DFT-r2SCAN run on PbLiOCl [C2/m] finished: ε_elec from r2SCAN = 3.69
DFT-r2SCAN run on InTl3RbF7 [P1] finished: ε_elec from r2SCAN = 2.77
DFT-r2SCAN run on B2C [P4/mbm] finished: ε_elec from r2SCAN = 4.67
DFT-r2SCAN run on Rb2Cs3Br2Cl3 [I4/mmm] finished: ε_elec from r2SCAN = 2.77